DFT results

Ba2ZrTiO6 in P4mm, +2% uniaxial strain along [100] by PET-MAD-S 1.6 (machine-learned potential) -> lowest optical phonon at the zone centre (negative if imaginary) 90.47 cm⁻¹
NdIr3B2 in P6/mmm by PBEsol -> net magnetic moment 0.6 μB/atom
Pt2GaSb in Pmn21, +1.2% biaxial strain in the (001) plane by WC -> theoretical band gap 0.0 eV
SnSiO4 in Cmmm, -2% biaxial strain in the (001) plane by rigid-ion Morse (force field) -> volume 10 Å³/atom
Cd2Ni2OF6 in Fd-3m by PBE+U -> net magnetic moment 0.0 μB/atom
Ge2SSe in R-3m by revPBE -> shear modulus (Hill average) 44.21 GPa, Young's modulus (Hill average) 106.8 GPa, elastic constant C11 114.6 GPa, elastic constant C12 28.96 GPa, elastic constant C13 39.69 GPa
SnTiTe4 in P-3m1, at 1.5 GPa by rev-vdW-DF2 -> volume 28 Å³/atom
LaCeBr6 in P-6, +1% uniaxial strain along [11-20] by PBE -> theoretical band gap 0.0 eV